Computed values

Calculations on gaseous CHCl (name: chloromethylene) with PBE0-D3(BJ)//ωB97X-D3(BJ) (remark: this method's mean absolute error is over its lab check's limit; a ground state's spin is unsure) yield an adiabatic electron affinity of 1.35 eV.
With ωB97M-V//ωB97X-D3(BJ), we obtain for gaseous SnF3(CO) (name: carbonyltrifluorotin) (remark: not checked against measurements) an adiabatic electron affinity (the anion is in loosely held pieces) of 4.15 eV.
Calculations on gaseous MoCl2(NCMe)2 (name: bis(acetonitrile)dichloromolybdenum) with B2GP-PLYP-D3(BJ)//ωB97X-D3(BJ) (remark: not checked against measurements; a ground state's spin is unsure; the ion is at best metastable) yield an adiabatic electron affinity of 0.45 eV and an anion vertical detachment energy of 0.52 eV.
Calculations on gaseous Ge(allyl)Me2 (name: (allyl)dimethylgermanium) with ωB97M-V//ωB97X-D3(BJ) (remark: not checked against measurements) yield an adiabatic electron affinity of 1.43 eV.
With ωB97M-V//ωB97X-D3(BJ), we obtain for gaseous C7H9 (SMILES CC1=CC=[C]CC1) (remark: not checked against measurements) an adiabatic electron affinity of 0.95 eV.
With ωB97M-V//ωB97X-D3(BJ), we obtain for gaseous TiH(NHMe)2 (name: hydridobis(methylamido)titanium) (remark: not checked against measurements) an adiabatic electron affinity of 0.24 eV.
Calculations on gaseous C8H10N (SMILES [CH2]N(C)c1ccccc1) with ωB97M-V//ωB97X-D3(BJ) (remark: not checked against measurements) yield an adiabatic electron affinity of 0.24 eV.
With ωB97M-V//ωB97X-D3(BJ), we obtain for gaseous GaMe3(PH3) (name: trimethyl(phosphine)gallium) (remark: not checked against measurements; the ion is at best metastable; a dipole-bound anion wouldn't show in this basis) an adiabatic electron affinity of -0.27 eV.
With PBE0-D3(BJ)//ωB97X-D3(BJ), we obtain for gaseous AuI (name: gold monoiodide) (remark: not checked against measurements) an adiabatic electron affinity of 2.08 eV.
Calculations on gaseous SeCl4 (name: selenium tetrachloride) with r2SCAN-D4//ωB97X-D3(BJ) (remark: this method's mean absolute error is over its lab check's limit) yield an adiabatic electron affinity of 3.82 eV.
With B2GP-PLYP-D3(BJ)//ωB97X-D3(BJ), we obtain for gaseous SiCpH3 (name: (cyclopentadienyl)silane) (remark: not checked against measurements; the ion is at best metastable) an adiabatic electron affinity of -0.59 eV and an anion vertical detachment energy of 1.44 eV.
With B2GP-PLYP-D3(BJ)//ωB97X-D3(BJ), we obtain for gaseous Hf(NH2)(NMe2)3 (name: amidotris(dimethylamido)hafnium) (remark: not checked against measurements; the ion is at best metastable) an adiabatic electron affinity of -0.75 eV and an anion vertical detachment energy of 0.33 eV.
Calculations on gaseous CF3CH2OH (name: 2,2,2-trifluoroethanol) with PBE0-D3(BJ)//ωB97X-D3(BJ) (remark: not checked against measurements; the ion is at best metastable) yield an adiabatic electron affinity (the anion is in loosely held pieces) of -0.16 eV and an anion vertical detachment energy (the anion is in loosely held pieces) of 4.31 eV.
Calculations on gaseous BHMeCl (name: chloro(methyl)borane) with r2SCAN-D4//ωB97X-D3(BJ) (remark: not checked against measurements; the ion is at best metastable) yield an adiabatic electron affinity of -0.06 eV and an anion vertical detachment energy of 0.64 eV.
Calculations on gaseous InCl(StBu) (name: (tert-butanethiolato)chloroindium) with ωB97M-V//ωB97X-D3(BJ) (remark: not checked against measurements) yield an adiabatic electron affinity of 2.84 eV.
Calculations on gaseous iPr (name: isopropyl radical) with CCSD(T)//ωB97X-D3(BJ) (remark: more diffuse functions might bind the anion more; the ion is at best metastable) yield an adiabatic electron affinity of -0.23 eV.
Calculations on gaseous NbO(OH) (name: hydroxooxoniobium) with B2GP-PLYP-D3(BJ)//ωB97X-D3(BJ) (remark: not checked against measurements; a ground state's spin is unsure) yield an adiabatic electron affinity of 0.99 eV and an anion vertical detachment energy of 1.15 eV.
With PBE0-D3(BJ)//ωB97X-D3(BJ), we obtain for gaseous TiF2(NMe2) (name: (dimethylamido)difluorotitanium) (remark: not checked against measurements; a ground state's spin is unsure) an adiabatic electron affinity of 0.51 eV and an anion vertical detachment energy of 1.24 eV.
Calculations on gaseous SiMe2(iBu) (name: isobutyldimethylsilicon) with B2GP-PLYP-D3(BJ)//ωB97X-D3(BJ) yield an adiabatic electron affinity of 0.87 eV.
Calculations on gaseous SiHCl2I (name: dichloroiodosilane) with ωB97M-V//ωB97X-D3(BJ) (remark: not checked against measurements) yield an adiabatic electron affinity of 0.93 eV and an anion vertical detachment energy of 2.62 eV.
Calculations on gaseous CuCp(C2Me2) (name: (2-butyne)(cyclopentadienyl)copper) with r2SCAN-D4//ωB97X-D3(BJ) (remark: not checked against measurements; the ion is at best metastable; a dipole-bound anion wouldn't show in this basis) yield an adiabatic electron affinity of 0.07 eV.
With PBE0-D3(BJ)//ωB97X-D3(BJ), we obtain for gaseous InMe(NH2) (name: amido(methyl)indium) (remark: not checked against measurements; a structure keeps a stray imaginary mode) an adiabatic electron affinity of 1.39 eV and an anion vertical detachment energy of 1.61 eV.
Calculations on gaseous SnMe2(NHMe) (name: dimethyl(methylamido)tin) with ωB97M-V//ωB97X-D3(BJ) (remark: not checked against measurements) yield an adiabatic electron affinity of 1.65 eV.
Calculations on gaseous GaH2(NHMe) (name: dihydrido(methylamido)gallium) with CCSD(T)//ωB97X-D3(BJ) (remark: not checked against measurements; the ion is at best metastable) yield an adiabatic electron affinity of -0.14 eV and an anion vertical detachment energy of 0.60 eV.
Calculations on gaseous SiHFBrI (name: bromofluoroiodosilane) with ωB97M-V//ωB97X-D3(BJ) (remark: not checked against measurements) yield an adiabatic electron affinity of 0.93 eV and an anion vertical detachment energy of 2.62 eV.
Calculations on gaseous CF2CFCFCF with ωB97M-V//ωB97X-D3(BJ) (remark: not checked against measurements) yield an adiabatic electron affinity of 2.75 eV.
Calculations on gaseous TiCp(OH)2 (name: (cyclopentadienyl)dihydroxotitanium) with PBE0-D3(BJ)//ωB97X-D3(BJ) (remark: not checked against measurements; a ground state's spin is unsure) yield an adiabatic electron affinity of 0.00 eV and an anion vertical detachment energy of 0.62 eV.
Calculations on gaseous ScH(OMe) (name: hydrido(methoxo)scandium) with ωB97M-V//ωB97X-D3(BJ) (remark: not checked against measurements) yield an adiabatic electron affinity of 0.62 eV.
Calculations on gaseous H2CN (name: methaniminyl radical) with B2GP-PLYP-D3(BJ)//ωB97X-D3(BJ) yield an adiabatic electron affinity of 0.49 eV.
With PBE0-D3(BJ)//ωB97X-D3(BJ), we obtain for gaseous Hf(SiH3)(OMe)3 (name: trimethoxo(silyl)hafnium) (remark: not checked against measurements; the ion is at best metastable; a dipole-bound anion wouldn't show in this basis) an adiabatic electron affinity of -0.16 eV.
Calculations on gaseous Ir(C2H4) (name: (ethylene)iridium) with r2SCAN-D4//ωB97X-D3(BJ) (remark: not checked against measurements; a ground state's spin is unsure) yield an adiabatic electron affinity of 0.76 eV and an anion vertical detachment energy of 0.75 eV.
With ωB97M-V//ωB97X-D3(BJ), we obtain for gaseous HfCl2(OCH2CF3) (name: dichloro(2,2,2-trifluoroethoxo)hafnium) (remark: not checked against measurements) an adiabatic electron affinity of 1.21 eV.